Calculated properties

single Hf atom on freestanding 1H-phase MoSe2 monolayer with both Se atoms removed from each of two neighbouring columns, adsorption site, 77-atom periodic sheet by r2SCAN+rVV10 → highest occupied molecular orbital (HOMO) energy with respect to the vacuum on the atom's side of the sheet -5.06 eV, lowest unoccupied eigenvalue aligned to the electrostatic vacuum potential on the atom's side -4.62 eV
one Sr atom on free-standing monolayer 1T-ZrS2 with two S vacancies, one in each face and as close as they can be, where it lands, in a periodic sheet of 46 atoms by r2SCAN+rVV10 (remark: the spin state depends on the k-mesh) → highest occupied molecular orbital (HOMO) energy with respect to the vacuum on the atom's side of the sheet -4.14 eV, lowest unoccupied eigenvalue aligned to the electrostatic vacuum potential on the atom's side -3.93 eV
one Cs atom on free-standing monolayer 1H-WS2 with a vacancy of one W and all its six S neighbours, where it lands, in a periodic sheet of 74 atoms by r2SCAN+rVV10 → highest occupied molecular orbital (HOMO) energy with respect to the vacuum on the atom's side of the sheet -5.01 eV, lowest unoccupied eigenvalue aligned to the electrostatic vacuum potential on the atom's side -4.75 eV
Nb adatom on a free-standing 1H-WS2 monolayer with a nearest-neighbour S divacancy in the top layer, adsorbed from above, 79-atom sheet supercell by HSE06+rVV10 on r2SCAN+rVV10 geometries → highest occupied molecular orbital (HOMO) energy with respect to the vacuum on the atom's side of the sheet -5.14 eV, lowest unoccupied eigenvalue aligned to the electrostatic vacuum potential on the atom's side -4.23 eV
one Ga atom on suspended single-layer h-BN with a 21.8° tilt GB made of 5-7 rings, N-N bonded, adsorbed from above, 96-atom sheet supercell by HSE06+rVV10 on r2SCAN+rVV10 geometries (remark: the cell has a second, opposite boundary) → highest occupied molecular orbital (HOMO) energy with respect to the vacuum on the atom's side of the sheet -5.87 eV, lowest unoccupied eigenvalue aligned to the electrostatic vacuum potential on the atom's side -3.92 eV
single Re atom on freestanding 1T-HfS2 monolayer with one S vacancy in the top S layer, adsorbed from above, 47-atom sheet supercell by HSE06+rVV10 on r2SCAN+rVV10 geometries → highest occupied molecular orbital (HOMO) energy with respect to the vacuum on the atom's side of the sheet -5.88 eV, lowest unoccupied eigenvalue aligned to the electrostatic vacuum potential on the atom's side -4.78 eV
one Nb atom on free-standing 1H-MoS2 single layer with one column of S (upper and lower) substituted by O, adsorption site, 81-atom periodic sheet by HSE06+rVV10 on r2SCAN+rVV10 geometries → highest occupied molecular orbital (HOMO) energy with respect to the vacuum on the atom's side of the sheet -4.75 eV, lowest unoccupied eigenvalue aligned to the electrostatic vacuum potential on the atom's side -4.04 eV
single Cs atom on freestanding 1T-HfSe2 monolayer with one Se vacancy in the top Se layer, adsorbed from above, 47-atom sheet supercell by HSE06+rVV10 on r2SCAN+rVV10 geometries → highest occupied molecular orbital (HOMO) energy with respect to the vacuum on the atom's side of the sheet -4.10 eV, lowest unoccupied eigenvalue aligned to the electrostatic vacuum potential on the atom's side -3.85 eV
Hf adatom on free-standing 1L 1H-MoTe2 with one top-face Te atom exchanged for O, adsorbed from above, 63-atom sheet supercell by r2SCAN+rVV10 → highest occupied molecular orbital (HOMO) energy with respect to the vacuum on the atom's side of the sheet -4.92 eV, lowest unoccupied eigenvalue aligned to the electrostatic vacuum potential on the atom's side -4.01 eV
Cr adatom on freestanding 1H-MoS2 (monolayer, ε = 6% biaxial tension) with one S vacancy on each side, nearest to each other, adsorption site, 79-atom periodic sheet by r2SCAN+rVV10 → highest occupied molecular orbital (HOMO) energy with respect to the vacuum on the atom's side of the sheet -5.63 eV, lowest unoccupied eigenvalue aligned to the electrostatic vacuum potential on the atom's side -5.36 eV